Calculated properties

Rb$_2$ZrClI$_3$Br$_2$ (Cm), +3% uniaxial strain along [001], other dimensions held by HSE06 => calculated band gap 2.99 eV
Y$_2$B (R$\bar{3}$m), on the lattice of Y2C by HSE06 => calculated band gap 0.00 eV
Cd3SeC3 (P-6m2), on the lattice of Ca3SeC3 by HISS => calculated band gap 0.00 eV
Rb$_3$BAs$_2$ (C2/c), at 4.5 GPa by evGW@r2SCAN => calculated band gap 3.15 eV
YCuSn (P63mc) by r2SCAN => calculated band gap 0.00 eV
Ni$_2$Ga$_2$Al (P$\bar{3}$m1), -1% biaxial strain in the (0001) plane by TPSS => calculated band gap 0.00 eV
NaIn$_2$I$_3$ (Immm) by LDA => calculated band gap 1.17 eV
MnIr7 (Fm-3m) by PBEsol (remark: not the ground state) => calculated band gap 0.00 eV